DFT results

With HSE06 on r²SCAN geometries, we obtain for an O atom (bonded to 1 In, 1 Ga and 2 Zn; 3.31 Å from the defect) at interstitial H (charge -1; as H on metal; nearest metals Zn at 1.6 Å, In at 1.9 Å, In at 3.0 Å, Zn at 3.3 Å and Zn at 3.3 Å) in In-Ga-Zn oxide (amorphous, 2:2:1 metal atomic ratio) (remark: such values missed their lab check; a learned potential made the glass; usually not the lowest form at this charge; includes a lasting rearrangement of the glass) a quadrupole coupling C_Q of ¹⁷O of 2.55 MHz.
With r²SCAN-D4//ωB97X-D3(BJ), we obtain for gaseous SnCl2(NHMe2) (name: dichloro(dimethylamine)tin) (remark: not checked against measurements) a vertical ionization energy of 8.72 eV, an adiabatic ionization energy of 8.35 eV, an adiabatic electron affinity of 0.78 eV and an anion vertical detachment energy of 2.07 eV.
With r²SCAN + defect scattering theory, we obtain for a vacancy on the ruthenium sublattice in Ru₂Si (space group Pnma, No. 62) (Ru 4c site with nearest-neighbor Si at 2.44 Å) (remark: not checked against measurements) a residual resistivity in the dilute limit (averaged over directions) of 47.3 μΩ cm per at.%, a residual resistivity in the dilute limit (along a) of 65.0 μΩ cm per at.%, a residual resistivity in the dilute limit (along b) of 27.5 μΩ cm per at.% and a residual resistivity in the dilute limit (along c) of 49.3 μΩ cm per at.%.
With r2SCAN, we obtain for O on As's site next to interstitial H in zinc-blende GaAs (space group F-43m) (charge +2) a Bader charge of As (mean over 4 atoms 4.0 Å from the defect's centre) of -0.66 e, a Bader charge of Ga (mean over 2 atoms 4.0 Å from the defect's centre) of 0.67 e, a Bader charge of As (mean over 2 atoms 4.3 Å from the defect's centre) of -0.65 e and a Bader charge of As (one atom 4.8 Å from the defect's centre) of -0.65 e.
Calculations on an ordered monolayer of the phosphonic acid C12H27O3P (R-PO(OH)2 → RPO3H* + ½ H2, R = dodecyl) on unmodified copper (111) (5.21 × 10¹⁴ molecules/cm², 2 per cell) with optB88-vdW on rev-vdW-DF2 geometries (remark: not checked against measurements; noisy by about 0.05 eV) yield a work function of the uncoated surface of 5.09 eV.
With HSE06 on r²SCAN geometries, we obtain for an In atom (bonded to 5 O; 3.94 Å from the defect) at interstitial H (charge -1; as H on metal; nearest metals Zn at 1.5 Å, Ga at 2.5 Å, Ga at 2.7 Å, In at 2.9 Å and Ga at 3.0 Å) in a-InGaZnO₄ obtained at a quenching rate of 3 K ps⁻¹ (remark: such values missed their lab check, which had only other elements; a learned potential made the glass; usually not the lowest form at this charge; includes a lasting rearrangement of the glass) a quadrupole coupling C_Q of ¹¹⁵In of 279 MHz.
Calculations on Cs₃Cu₈Se₆ (space group C2/m, No. 12) (r2SCAN-relaxed structure, b < c < a) with HSE06 + Boltzmann transport with a constant relaxation time (remark: the same calculation in r2SCAN missed its lab check on Hall coefficients for a constant mean free path; the mean Hall coefficient's sign depends on the scattering that is assumed; so anisotropic that a polycrystal's value can lie far from the mean) yield an ordinary weak-field Hall coefficient at 295 K (negative if electron-like) (averaged over directions) of -3.58 ×10⁻¹⁰ m³/C.
With r²SCAN+rVV10, we obtain for PhSH adsorbed on amorphous SiO2 with 4.1 Si-CH3 per nm² (0.69 intact molecules per nm²) (remark: one small patch, and a learned potential made the glass) a net Bader charge on the adsorbate of 0.03 e and a vacuum level shift on adsorption of 0.14 eV.
With PBEsol on HSE06 geometries, we obtain for a native carbon interstitial in C (space group Fd3̄m, No. 227) (charge -1, spin 1/2, about C2v symmetry, nucleus: C with 4 C at 1.56 to 1.58 Å, 2.56 Å from the atom with the most spin, mean of 2 alike) an isotropic ¹³C hyperfine coupling a of 9.07 MHz, an axial ¹³C hyperfine coupling b (A∥ = a + 2b) of 0.83 MHz and a net spin on the atom (in its Voronoi cell) of 0.008 electrons.
Calculations on a 5-atom Rh cluster on bare WC(0001), ending in W (unreacted with the surface) with r²SCAN+rVV10 (remark: this method missed its lab check; a larger cell may hold a lower, longer shape) yield an energy of the heaped or upright form less the flat-lying form of 2.86 eV.
With ωB97X-D3(BJ), we obtain for gaseous Te(OH)(OEt)⁻ (doublet, anion of: ethoxo(hydroxo)tellurium) a Hirshfeld charge on the Te atom of -0.11 e, a Hirshfeld charge on the hydroxo ligand of -0.39 e, a Hirshfeld charge on the ethoxo ligand of -0.51 e, a Hirshfeld spin population on the Te atom of 0.76, a Hirshfeld spin population on the hydroxo ligand of 0.11 and a Hirshfeld spin population on the ethoxo ligand of 0.13.
Calculations on Sn substituting for one Ir atom at a depth of 3.5 Å in Si-terminated IrSi(011) (c > a > b cell setting) with rev-vdW-DF2 (remark: a whole plane shifted sideways, so it may depend on the slab's size; metastable, as a structure with a displaced host atom lies lower) yield a height of Sn above the clean surface's top atoms of -3.29 Å, a displacement of Sn from the lattice site of 0.24 Å, a distance from Sn to the nearest Si of 2.63 Å, a distance from Sn to the nearest Ir of 2.70 Å, a Bader charge of Sn of 0.65 e and a largest displacement of a host atom of 0.55 Å.
With PBE0-D3(BJ), we obtain for the gas-phase reaction V(OiPr)4 + NH3 → V(NH2)(OiPr)3 + iPrOH (remark: not checked against measurements; the barrier from the reactants' complex may be much higher) an activation enthalpy at 298 K (one step, from separated reactants) of 61.8 kJ/mol and an activation entropy at 298 K and 1 bar (one step, from separated reactants) of -169 J/(mol K).
Calculations on the gas-phase oxidative addition CuCp + Si2H6 → Cu(SiH3)2Cp with ωB97X-D3(BJ) yield a Hirshfeld charge on the Cu in the first reactant of 0.42 e, a Si-Si distance (reacting bond in the second reactant) of 2.33 Å, a Si-Si Mayer bond order (reacting bond in the second reactant) of 0.95 and a Hirshfeld charge on the Si at the reaction site in the second reactant of 0.2 e.
With r²SCAN + T-matrix and Boltzmann transport, we obtain for a rhenium substitutional in diamond cubic Si (charge state -1, free-carrier scattering neglected, defect concentration 1 × 10²⁰ cm⁻³) (remark: this method missed its lab check on dopants that give free carriers) a mean phonon-defect scattering rate from the mass change alone (1 THz) of 1.1 ns⁻¹, a mean phonon-defect scattering rate from the mass change alone (1.5 THz) of 9.9 ns⁻¹, a mean phonon-defect scattering rate from the mass change alone (2 THz) of 100 ns⁻¹, a mean phonon-defect scattering rate from the mass change alone (3 THz) of 170 ns⁻¹, a mean phonon-defect scattering rate from the mass change alone (4 THz) of 78 ns⁻¹ and a mean phonon-defect scattering rate from the mass change alone (6 THz) of 73 ns⁻¹.
Calculations on the Σ5 (310)[001] symmetric tilt GB in CsCl-type NiAl with Sn on Al sites (number of solute atoms per unit GB area = 1.29 nm⁻²) with LAK + Landauer transport (remark: the same calculation in r2SCAN missed its lab check on pure metals' clean boundaries; may not be converged) yield a specific resistance added to the clean boundary's of 0.044 fΩ m², a specific resistance of 0.639 fΩ m², a mean electron reflection probability of 38.9 % and a Landauer conductance per area of 0.6093 ×10¹⁵ S/m².
Calculations on a Ge dangling bond (backed by two Si and one Ge) near the interface of SiO2 on relaxed Si0.25Ge0.75(001) (1.4 Å into the Si0.25Ge0.75 from interface 1, total charge 0, reaction: Ge• + H2O → Ge-OH + H) with r²SCAN+rVV10 + transition-state theory with a kT/h prefactor (remark: one path at one site in one model; the released atom ends up bonded, not free; not checked against measurements) yield a log10 of the zero-point-corrected forward rate per second (at 125 °C) of -2.8, a log10 of the zero-point-corrected forward rate per second (at 400 °C) of 3.9, a log10 of the zero-point-corrected reverse rate per second (at 125 °C) of 2.1 and a log10 of the zero-point-corrected reverse rate per second (at 400 °C) of 6.8.
With RPBE, we obtain for Mo_Rh at the Σ3 (112)[11̄0] STGB in CsCl-type RhAl (solute coverage of one atom per 0.87 nm²) (remark: not checked against measurements) a Rice-Wang change in the work of separation per solute atom (negative if embrittling) (solute at its most stable site on either fracture surface) of 0.85 eV.
Calculations on a tungsten–oxygen defect pair (W_Hf–Oᵢ) in monoclinic HfO₂ (space group P2₁/c, No. 14) (energetically preferred configuration in each charge state) with HSE06 (remark: the supercell may bias an open shell's anisotropy; not checked against measurements) yield a transition level above the valence band top at a hydrostatic volume change of -1.5% (0/-1) of 3.336 eV, a transition level above the valence band top at a hydrostatic volume change of +1.5% (0/-1) of 3.314 eV, a transition level above the valence band top at -2% biaxial strain in the (001) plane (0/-1) of 3.408 eV, a transition level above the valence band top at +2% biaxial strain in the (001) plane (0/-1) of 3.320 eV, a transition level above the valence band top at -1% strain under uniaxial stress along [100] (0/-1) of 3.346 eV and a transition level above the valence band top at +1% strain under uniaxial stress along [100] (0/-1) of 3.277 eV.
Calculations on Co(PF₃)* → Co* + PF₃* on the Co/Si-terminated CoSi(100) surface with harmonic transition-state theory on rev-vdW-DF2 (remark: this method missed its lab check on barriers) yield a log10 of the forward rate constant in s⁻¹ (200 °C) of 8.0, a log10 of the forward rate constant in s⁻¹ (300 °C) of 8.8, a log10 of the forward rate constant in s⁻¹ (400 °C) of 9.4 and a log10 of the backward rate constant in s⁻¹ (300 °C, per site at unit coverages) of 9.0.
With HSE06 on r²SCAN geometries, we obtain for an O atom (bonded to 1 In, 2 Ga and 1 Zn; 3.34 Å from the defect) at an O vacancy holding two H (charge +2; as one H on metal and a hydroxyl; the missing O was bonded to 1 Ga and 3 Zn; nearest metals Ga at 1.7 Å, Zn at 2.1 Å, Zn at 2.2 Å, Zn at 2.7 Å and Ga at 3.0 Å) in amorphous In-Ga-Zn oxide (In:Ga:Zn = 1:3:2) (remark: such values missed their lab check; a learned potential made the glass; includes a lasting rearrangement of the glass) a quadrupole coupling C_Q of ¹⁷O of 3.79 MHz.
With LAK on r²SCAN geometries, we obtain for an In atom (neighbours O at 2.09, 2.10, 2.20 and 2.25 Å; nearest metal In at 3.17 Å; 2.09 Å from the defect) with the most spin in its sphere at an O vacancy (charge +1; the missing O was bonded to 3 In; nearest metals In at 2.1 Å, In at 2.5 Å, In at 2.6 Å, In at 3.1 Å and In at 3.3 Å) in amorphous In-Zn oxide (In:Zn = 5:1) (remark: not checked against measurements; a learned potential made the glass; it may ionize in a larger cell; the isotropic part lacks core polarization; this form is never the stable one in HSE06) an isotropic ¹¹⁵In hyperfine coupling of 3705 MHz, a principal ¹¹⁵In hyperfine value (smallest in size) of 3636 MHz, a principal ¹¹⁵In hyperfine value (middle in size) of 3647 MHz and a principal ¹¹⁵In hyperfine value (largest in size) of 3830 MHz.
With ωB97M-V//ωB97X-D3(BJ), we obtain for the unimolecular gas-phase decomposition of W(OH)₄ to W(OH)₃ + OH (remark: not checked against measurements; a ground state's spin is unsure) a bond dissociation energy at 0 K of 4.45 eV.
Calculations on MoO2Cl2 adsorbed on a full inhibitor layer of phenol (bound by phenol → C6H5O* + H*; 1.7 per nm²) on a-Si₃N₄ with an areal density of 4.3 per nm² for NH₂ and 4.3 per nm² for NH (cell footprint 1.16 nm²) with r²SCAN+rVV10 (remark: not checked against measurements; one patch of a glass that a learned potential made; the slab has a lower form) yield a molecular adsorption energy (negative if bound) of -1.35 eV.
Calculations on polar o-ZrO₂ with 6.25% of the cations replaced by Er and 1.56% of the O sites left vacant as compensation ((111)-oriented film at +2% biaxial strain, single Zr₃₀Er₂O₆₃ special quasirandom structure) with PBEsol (remark: not checked against measurements) yield a lattice constant a of 5.302 Å, a lattice constant b of 5.106 Å and a lattice constant c of 5.130 Å.
Calculations on formation of NH₂* and HBr* from NH₃* and Br* on Al-terminated γ-TiAl(110) with optB88-vdW//rev-vdW-DF2 (remark: not checked against measurements) yield a reaction energy (each species adsorbed separately) of 1.00 eV.
With LAK on r²SCAN geometries, we obtain for an O atom (bonded to 1 In and 3 Zn at 1.91 to 2.15 Å) in amorphous In-Zn oxide (In:Zn = 1:3) (defect-free, quenched sample 2) (remark: such values missed their lab check; a learned potential made the glass; the sign means little, as η is near 1) a quadrupole coupling C_Q of ¹⁷O of 1.54 MHz.
With ωB97X-D3(BJ), we obtain for the transition state of the gas-phase reaction Hf(CH3)2Cp2 + B(OH)(OSiH3)2 → Hf(OB(OSiH3)2)(CH3)Cp2 + CH4 (singlet path; second reactant: a molecular model of boron's hydroxyl; surface modeled: silica) a magnitude of the imaginary frequency of 650 cm-1, a Hf-H distance (additional bond between the two reactants) of 2.18 Å, a Hf-H Mayer bond order (additional bond between the two reactants) of 0.14 and a total Hirshfeld charge on the first reactant's atoms of 0.11 e.
Calculations on the (2 0 1) facet of HfSi (space group Pnma, No. 62) (outer planes as cut: Hf/Hf/HfSi/Si at depths of 0.0/0.1/0.7/1.4 Å, axes: 6.9 × 3.8 × 5.2 Å) with rev-vdW-DF2 (remark: not checked against measurements) yield a surface energy (at mid-range chemical potentials) of 2.73 J/m2, a surface energy (Si-poor limit) of 2.59 J/m2 and a surface energy (Si-rich limit) of 2.86 J/m2.
With rev-vdW-DF2//r²SCAN+rVV10, we obtain for the reaction Si2H6(g) + H* → Si2H5* + H2(g) (exchange with a surface group; the molecule's Si atom gives one of its own H atoms to the leaving group, and takes the surface's) at a surface Ge atom next to Ge on Si(001) surface with a 2×1 surface unit cell and H termination (cell cross-section 2.36 nm² parallel to the surface) (remark: not checked against measurements) an activation barrier (from the adsorbed state) of 2.09 eV, a transition-state energy (relative to the separated reactants) of 1.74 eV, a reverse barrier (from the adsorbed products) of 2.28 eV and an overall barrier (largest rise from any state to a later one, desorption included) of 2.09 eV.
Calculations on the gas-phase reaction AsH2(OiPr) → AsH2(OH) + propene with ωB97M(2)//PBE0-D3(BJ) (remark: not checked against measurements) yield a reaction enthalpy at 298 K of 72.2 kJ/mol.
With rev-vdW-DF2, we obtain for the reaction CH3CO* → CH3C* + O* on Mo(110) (remark: not checked against measurements) a reaction energy (each species adsorbed separately) of -1.66 eV.